| formula | case | theory | remark | adsorption-induced change in cell dipole moment, positive with the positive end outward [e Å] | ΔWF upon adsorption [eV] | ΔE$_{ZPE}$ of adsorption [eV] | adsorption entropy from harmonic vibrational frequencies at 250 °C and 1 bar [J/(mol K)] |
|---|---|---|---|---|---|---|---|
| disordered RuO2 layer on Ru(0001), with 3.8 OH per nm² (a model of ruthenium's native oxide), carrying the product of O-H* + Ru(tmm)(CO)3 → O-Ru(CO)3(tmm·H)* | H2 adsorbed, in-plane cell area 1.57 nm² | r2SCAN+rVV10 | one patch of a glass that a learned potential made; the reference surface relaxed to a lower form | 0.01 | -0.01 | 0.07 | -86 |